DFT results

HSE06 gives Zr6MnSn2 in P-62m a heat of formation of -0.20 eV per atom.

PBEsol predicts that TiRu₃P₂ in Pmc2₁ has a heat of formation of -0.83 eV per atom.

MACE-MPA-0 (machine-learned potential) predicts that Bi4Te3S3 in Pmn21 (remark: doubtful: it includes the strain energy of another functional's geometry) has a heat of formation of -0.23 eV per atom.

r2SCAN predicts that WTiSi₂C₄ in P3m1 has a heat of formation of -0.06 eV per atom.

PBEsol gives Hf₄Mn₂Fe₃Co₃ in P1̄ a heat of formation of -0.35 eV per atom.

vdW-DF-C09 gives NaBa2Sr2Ta3O12 in Fmmm (remark: doubtful: it includes the strain energy of another functional's geometry) a heat of formation of -3.22 eV per atom.

PET-OMAD-S (machine-learned potential) predicts that PdRhSe3 in R-3 has a heat of formation of -0.37 eV per atom.

r2SCAN predicts that Rb₃Tl₃Cl₂Br₄ in Cm has a heat of formation of -1.61 eV per atom.

SCAN+rVV10 gives K₂TlBr₃ in Immm (remark: doubtful: it includes the strain energy of another functional's geometry) a heat of formation of -1.74 eV per atom.

PBEsol gives LaYLu₂O₆ in Pmn2₁ a heat of formation of -3.58 eV per atom.

PBEsol predicts that BaAl₂O₄ in Ama2 has a heat of formation of -3.13 eV per atom. When BaAl2O4 (P63) is measured, the formation enthalpy is -2327.6 kJ/mol (298 K).

HSE06 predicts that ScZr₃In₃ in P6₃/m (remark: doubtful: it includes the strain energy of another functional's geometry) has a heat of formation of -0.31 eV per atom.

vdW-DF2 predicts that ZrIBr2 in Cmcm has a heat of formation of -1.64 eV per atom.

r²SCAN+D3(BJ) gives CoAsO₄ in C2/m a heat of formation of -1.28 eV per atom.

r²SCAN+SOC gives BaZn₂Si₂ in I4/mmm a heat of formation of -0.35 eV per atom.

PET-OMat-S (machine-learned potential) gives Li₆TaNb₄VCo₆Al₆ in P1 a heat of formation of -0.17 eV per atom.